Formula, Symmetry, System, Theory, Remark, Magnetization M [μB/atom]
B20 MnSi, -, "(001) face, 6.7 Å film", PBEsol, -, 0.85
CsCl-type BeCo, -, "(110) face, 10.9 Å film", rSCAN, -, 0.29
Ti3CrN4, P4/mmm, -, SCAN, -, 0.05
tetragonal Fe₂Mn, #139, "(001) face, 10.6 Å film", r2SCAN, -, 2.82
Fe3Co2Ir2In, Pmmm, -, r2SCAN, -, 1.78
γ-FeSi₂, -, -, RPBE, doubtful, 0.11
tolbachite (CuCl₂), #12, "isolated sheet, 1 layer", PBE+D3(BJ), -, 0.33
bcc Fe, #229, "(001) face, 5.7 Å film", r2SCAN, -, 2.95
alpha-Co, #194, "(0001) face, 9.9 Å film", PBEsol, -, 1.59
cubic FeCo₃, #221, -, vdW-DF-cx, -, 1.81
tetragonal Nd₂SbO₂, #139, "(101) face, 3.8 Å film", PBE, -, 1.17
hexagonal RhCo, #194, "(101̄0) face, 6.9 Å film", PBE, -, 1.27